First-principles data

Formula; System; Method; Remark; Absolute electrostatic potential energy difference between the vacuum regions on either side of the slab [eV]
t-Hf0.5Zr0.5O2 (001) slab in vacuum (P42/nmc, 6 cation layers); indexed on a 3.6 × 3.6 × 5.2 Å cell, Hf and Zr in alternate planes, with 3 H2O taken up on each face per 26 Å² cell; PBEsol on r2SCAN+rVV10 geometries; "not checked against measurements; the film left that phase as it relaxed, and what it became depends on the search; some molecules are loosely bound and turn easily; sensitive to the arrangement of H"; 0.00